Calculated properties

## gaseous ZrF2(NH2), name: amidodifluorozirconium
ωB97X-D3(BJ) results
zero-point energy: 0.769 eV
lowest harmonic wavenumber: 72 cm-1
highest harmonic wavenumber: 3647 cm-1

## gaseous SiCl2(AsH3)⁺, doublet, cation of: (arsine)dichlorosilicon
ωB97X-D3(BJ) results
zero-point energy: 0.804 eV
lowest harmonic wavenumber: 88 cm-1
highest harmonic wavenumber: 2406 cm-1

## gaseous PbCl3, name: lead trichloride
ωB97X-D3(BJ) results
zero-point energy: 0.076 eV

## gaseous SnMeCl3⁺, doublet, cation of: trichloro(methyl)tin
ωB97X-D3(BJ) results
zero-point energy: 1.032 eV
lowest harmonic wavenumber: 83 cm-1
highest harmonic wavenumber: 3251 cm-1

## gaseous CoS⁻, quintet, anion of: cobalt monosulfide
ωB97X-D3(BJ) results
remark: a ground state's spin is unsure
zero-point energy: 0.030 eV
harmonic wavenumber: 479 cm-1

## gaseous Ru(PF3)3⁻, doublet, anion of: tris(trifluorophosphine)ruthenium
ωB97X-D3(BJ) results
zero-point energy: 0.834 eV

## gaseous Fe(C4H6)⁻, quartet, anion of: (butadiene)iron
ωB97X-D3(BJ) results
remark: a ground state's spin is unsure
zero-point energy: 2.279 eV

## gaseous CoCl3, name: cobalt trichloride
ωB97X-D3(BJ) results
zero-point energy: 0.103 eV